DFT results

GaTlIr2Fe2Hf2 (space group P-4m2) | LDA | calculated band gap 0.00 eV
RhIrMn3S8 (space group Cm), 4 GPa | HSE06 (remark: doubtful) | calculated band gap 0.42 eV
PdNiCo2Hf4 (space group Pmm2) | PBEsol | calculated band gap 0.00 eV
stibnite Sb2S3 (space group Pnma), +1.5% biaxial strain in the (100) plane, other dimensions held | HSE06+D3(BJ) | calculated band gap 1.85 eV; vs experimental value: unstrained Sb2S3 (orthorhombic, Pnma): band gap = 1.7 eV (300 K)
HfZr2Pt2NiAl3 (space group Cm) | HSE12s | calculated band gap 0.00 eV
C22H18B2 (space group P2_1/c) | rVV10 | calculated band gap 2.01 eV
Ti2Ta3Nb3 (space group Immm) | LDA | calculated band gap 0.00 eV
AuCuSc3 (space group P2/m) | LDA | calculated band gap 0.00 eV
Ga3Al5N7P (space group P3m1) | MS1 | calculated band gap 0.00 eV
InAl2Cu4BS8 (space group C2), biaxially strained by -0.5% in the (001) plane | HSE06 | calculated band gap 2.68 eV
Fe3MnC4 (space group Pmm2), lattice fixed to that of MnFe3B4 | PBEsol+DMFT | calculated band gap 0.00 eV
MoHf2SiC4 (space group P3m1), ordering with P3m1 symmetry, 40% of pairs unlike | HSE06 | calculated band gap 0.00 eV
Li9NO3 (space group Pm-3m) | HSE06 | calculated band gap 4.49 eV
orthorhombic perovskite ZrPbO3 (space group Pbam), +3% (001) biaxial strain, out-of-plane dimension fixed | DD-PBE0 | calculated band gap 3.97 eV
LiMgPdSn-type AlCoFeTi | AM05 (remark: doubtful: the gap is so narrow that the bands may be crossed or inverted) | calculated band gap 0.06 eV
Pb5SrTe6 (space group C2/m), biaxially strained by -1.5% in the (001) plane | r2SCAN | calculated band gap 1.36 eV